Within PBEsol+SOC, LiNi (space group R-3m) is found to have a calculated band gap of 0.00 eV.

Within rVV10, 2H-GaS is found to have a calculated band gap of 1.07 eV. In the lab, it shows a band gap of 2.5 eV.

AsB$_5$N$_3$P (space group Imm2) (P = 6 GPa) was studied in GFN1-xTB (tight binding), where its calculated band gap equals 1.76 eV.

AlBaGaTe$_4$ (space group P4/nbm) was studied in r²SCAN+D3(BJ)-ATM, where its calculated band gap equals 1.35 eV.

Within HSE, S$_3$Y$_2$ (space group P-3m1) is found to have a calculated band gap of 2.66 eV. Experimentally, S3Y2 (monoclinic, P21/m) has a band gap of 2.58 eV.

Within GGA-PBEsol, AlCSc$_3$ (space group P6$_3$/mmc) (same cell size and shape as Sc$_3$AlO) is found to have a calculated band gap of 0.00 eV.

ordered GaP$_{0.8}$Sb$_{0.2}$ (space group I-4m2) was studied in r²SCAN0, where its calculated band gap equals 2.31 eV.

BaP$_4$Pd$_2$ (space group I4/mmm) (same cell size and shape as BaNi$_2$P$_4$) was studied in HSE, where its calculated band gap equals 0.00 eV.

Within HSE, MgCN2 (space group R-3m) (+0.5% biaxial strain in the (11-20) plane) is found to have a calculated band gap of 5.07 eV.

Within HSE, Cu3AgIn (space group Cm) is found to have a calculated band gap of 0.00 eV.

Within HISS, VCu5 (space group Cmmm) (remark: not the ground state; doubtful: the cell isn't fully relaxed) is found to have a calculated band gap of 0.00 eV.

ordered ZnS$_{0.5}$Se$_{0.5}$ (space group P3m1) (under biaxial strain of +1% in the (0001) plane, other dimensions fixed) was studied in r²SCAN, where its calculated band gap equals 2.04 eV.

Within B3LYP, InP (space group Cmc2$_1$) is found to have a calculated band gap of 1.59 eV. Experimentally, InP (phase not stated) has a band gap of 1.42 eV (at low temperature).

Within HISS, AlLaPd$_2$ (space group R-3m) is found to have a calculated band gap of 0.00 eV.

CsI$_2$K$_2$ORb (space group I4mm) was studied in DD-RSH-CAM, where its calculated band gap equals 4.33 eV.

Be$_2$Hg$_2$STe$_3$ (space group Pmm2) was studied in HSE, where its calculated band gap equals 0.96 eV.

SSc$_2$Te$_2$ (space group C2/c) was studied in HSE, where its calculated band gap equals 0.51 eV.

hexagonal CrSi$_2$ (+4.5% [11-20] uniaxial strain) was studied in GGA-PBEsol, where its calculated band gap equals 0.29 eV. When unstrained CrSi2 (P6222) is measured, the band gap is 0.3 eV (approximate).

AsNbP (space group P4/nmm) was studied in GGA-PBEsol, where its calculated band gap equals 0.00 eV.

Within HSE, Si3C (space group Imm2) (-4.5% biaxial strain in the (001) plane, other dimensions held) is found to have a calculated band gap of 0.00 eV.

HfZr2Ti3Al6 (space group C2/m) was studied in GGA-PBEsol, where its calculated band gap equals 0.00 eV.

Within HSE, LuScIn2N4 (space group P2/m) is found to have a calculated band gap of 2.82 eV.

delta-CW (-1.5% equibiaxial strain in (11-20)) was studied in GGA-PBEsol, where its calculated band gap equals 0.00 eV. Experimentally, unstrained CW (P-6m2) has a band gap of 0 eV (a metal, no gap).

CoNb$_4$PdTi$_6$ (space group I4/mmm) (+1% equibiaxial strain in (110)) was studied in r²SCAN, where its calculated band gap equals 0.00 eV.